Calculations on gaseous CF3NO (name: trifluoronitrosomethane) with ωB97M-V//ωB97X-D3(BJ) (remark: not checked against measurements) yield a vertical electron affinity EA_v of 0.84 eV and an anion VDE of 2.64 eV. With (RPA+rSE)@PBEsol//r²SCAN+rVV10, we obtain for the reaction OH(surface) + HBr(g) → Br(surface) + H2O(g) on restructured amorphous InGaZnO4 bearing OH groups, of which 3.4 per nm² have been replaced with bromine (lateral cell area of 1.16 nm²) (remark: not checked against measurements; a rebuilt layer, which a real surface needn't reach; one patch of a glass that a learned potential made) a mean reaction energy between zero coverage and this coverage of -0.68 eV.